Calculated properties

Sr₄CaTe₅ (110) surface (space group I4/mmm, #139), 6.6 Å thick
functional: PBEsol
EA: 2.8 eV

Ti₃Ta₄NbC₄ (space group P3m1, #156), Taᵢ×, 48 atoms per supercell, pure elements as reference
functional: PET-OMAD-S (machine-learned potential)
E_f: 4.3 eV

AsP₅, free-standing 2D crystal
functional: LAK
remark: doubtful
E_vac − E_VBM: 5.4 eV

Cd₂HgTe₃ (space group Cc, #9)
functional: Stillinger-Weber (force field)
average volume per atom: 34 A^3/atom

SrCa₃Zn (010) surface (space group Cm, #8), 8.2 Å thick
functional: HSE06
workfunction: 2.7 eV

Cd4SSe3 (space group Amm2), neutral Cd vacancy (next to 4 Se), 32-atom cell
functional: r2SCAN+D3(BJ)-ATM
remark: doubtful: the moment doesn't fit the electron count, so bands are partly filled on this k-mesh
total spin moment per cell: 1.684 Bohr magnetons
maximum local spin moment: 0.257 Bohr magnetons

CsYZnTe₃ (space group Cmcm, #63), Hf_{Y}, 1-in-6 replacement
functional: r²SCAN
energy of substitution: 2.9 eV

Mg2GaAl2 (space group P2/m)
functional: PBEsol
E_form: 0.0 eV/atom

D019 Fe3Ge (space group P63/mmc), (10-10) surface, 4.4 Å film
functional: PBEsol
workfunction: 4.8 eV

Mg3SiGe (space group Pmc21)
functional: LDA
theoretical E_gap: 0.0 eV

Ti₂Zr₂MoC₅ (space group R3m, #160), Hf_{Zr} (site 1 of 2), 1-in-8 replacement
functional: vdW-DF3-opt1
near-Fermi-level density of states (DOS, window half-width ≈ 0.4 eV): 0.273 states/eV per atom

La₃Al₂I₂ (space group P1̄, #2)
functional: PBEsol
near-Fermi-level density of states (DOS, window half-width ≈ 0.4 eV): 0.657 states/eV per atom

Ni6CuIn5 (space group P-6m2), Pd substituting for Ni, 1 in 18
functional: BEEF-vdW
remark: doubtful: it includes the strain energy of another functional's geometry
energy of substitution: -0.4 eV

HfZrSnN (space group P-6m2), neutral Hf vacancy, 32-atom cell, from the pure elements
functional: r²SCAN
remark: doubtful
E_f: 1.6 eV

La2Cr2CSi2 (space group I4/mmm), (100) surface, 7.9 Å film
functional: r²SCAN
avg. NN distance r_NN: 2.272 angstrom
vertical distance between the film's topmost and bottommost nuclei: 6.610 angstrom
min. internuclear distance: 1.867 angstrom

Ti₂SnN (112̄0) surface (space group R3m, #160), 9.2 Å thick
functional: MS-B86bl
remark: doubtful: it includes the strain energy of another functional's geometry
surface energy per unit area: 1.5 J m⁻²

Ag2CdZn3Ga2S8 (space group P1), Ti substituting for Ga (site 2 of 2), 1 in 4
functional: optPBE-vdW
total spin moment per cell: 0.999 Bohr magnetons
maximum local spin moment: 0.793 Bohr magnetons

BaAuIn₃ (space group I4mm, #107)
functional: WC
near-Fermi-level density of states (DOS, window half-width ≈ 0.4 eV): 0.419 states/eV per atom

Ca2GaSi (space group Amm2)
functional: r²SCAN
average volume per atom: 25 A^3/atom

Hf3GeO8 (space group P2/m), neutral O interstitial, 24-atom cell, from the pure elements
functional: SevenNet-0 (machine-learned potential)
E_f: 1.5 eV

CePdP (space group P6₃/mmc, #194)
functional: PBEsol
net magnetic moment μ: 0.3 μB/atom

Cd₄SnS₃Te₂ (space group Cm, #8), V_{Cd}× (site 2 of 4), supercell size: 30 atoms
functional: HSE06
near-Fermi-level density of states (DOS, window half-width ≈ 0.4 eV): 0.159 states/eV per atom

CuRhF6 (space group P-31c), neutral Rh-on-Cu antisite, 48-atom cell
functional: r²SCAN
total spin moment per cell: 10 Bohr magnetons
maximum local spin moment: 0.995 Bohr magnetons

BaSr₂Mg₂In₂ (112̄0) surface (space group R3̄m, #166), 13.0 Å thick
functional: PET-MAD-S 1.6 (machine-learned potential)
surface energy per unit area: 0.6 J m⁻²

BaZn₃Ga (space group I4mm, #107), V_{Ga}×, supercell size: 25 atoms
functional: HSE06
near-Fermi-level density of states (DOS, window half-width ≈ 0.4 eV): 0.410 states/eV per atom

ScTiCu₄Al₂ (space group P4/mmm, #123), Hg_{Al} (14-fold site), 1-in-8 replacement
functional: rMS-RPBEl
remark: doubtful: it includes the strain energy of another functional's geometry
energy of substitution: 0.6 eV

pentatitanium trisilicide (space group P6₃/mcm, #193), In_{Ti} (15-fold site), 1-in-20 replacement
functional: r²SCAN
energy of substitution: 1.9 eV

Sc2TiGa9 (space group P4/mmm), neutral Ga vacancy (site 2 of 4), 24-atom cell, from the pure elements
functional: r2SCAN+rVV10
E_f: 0.7 eV

MoPt₃Ni₃ (0001) surface (space group P6₃/m, #176), 4.3 Å thick
functional: r²SCAN
near-Fermi-level density of states (DOS, window half-width ≈ 0.2 eV): 1.122 states/eV per atom

FeCoNi2 (space group P-3m1), (11-20) surface, 3.7 Å film
functional: optB88-vdW
net magnetic moment μ: 1.5 μB/atom

Ba₃Ti₂SnO₉ (space group Cmm2, #35), V_{Ti}×, 30 atoms per supercell, pure elements as reference
functional: SevenNet-l3i5 (machine-learned potential)
E_f: 13.9 eV

Sc₃Se, (001) slab, approximately 8 Å thick, with Er on the outermost Sc sites
functional: PBEsol
near-Fermi-level density of states (DOS, window half-width ≈ 0.2 eV): 2.483 states/eV per atom
spin polarization near E_F: -72.95 %
maximum local spin moment: 2.307 Bohr magnetons